Simulation summary

Crystal; System; Functional; Remark; Initial-state Zn 1s binding-energy shift (relative to its element's mean in the defect-free film) [eV]; Initial-state Zn 1s binding-energy shift (relative to the same atom without the defect) [eV]
InGaZnO4 (amorphous, quench rate = 270 K/ps); "Zn atom (bonded to 4 O; 2.93 Å from the defect) at an O vacancy holding one H (charge +1; as H on metal; the missing O was bonded to 1 In and 3 Zn; nearest metals Zn at 1.9 Å, Zn at 2.3 Å, In at 2.6 Å, Zn at 2.9 Å and Ga at 3.2 Å)"; DFT (r2SCAN); "not checked against measurements; a learned potential made the glass; includes a lasting rearrangement of the glass; without the cell's charged background, about 0.2 eV higher per unit of positive charge; with the core hole its sign may differ"; 0.34; 0.00